{"formula": "hydroxyl-covered wurtzite-type ZnO(0001) bearing 5.6 bridge-bonded OH groups per square nanometer", "case": "Sn atom (in C2H7O3Sn; bonded to 3 O, and to 2 O of the surface) of the adsorbed product of the step O-Sn(OMe)3* + H2O → O-Sn(OH)(OMe)2* + MeOH (earlier: Sn(OMe)4 monomer binds at O-H and loses OMe as MeOH), 0.92 nm⁻² coverage", "xc": "r2SCAN ΔSCF on r2SCAN+rVV10 geometries", "remark": "not checked against measurements; the slab has an unscreened polarization field; the product may have lower forms", "core-level Sn 3d5/2 binding-energy shift (relative to Sn bonded to 4 O in gaseous Sn(OMe)4) [eV]": -3.11, "initial-state part of the Sn 3d5/2 shift (relative to Sn bonded to 4 O in gaseous Sn(OMe)4) [eV]": -1.90, "final-state (screening) part of the Sn 3d5/2 shift (relative to Sn bonded to 4 O in gaseous Sn(OMe)4) [eV]": -1.21}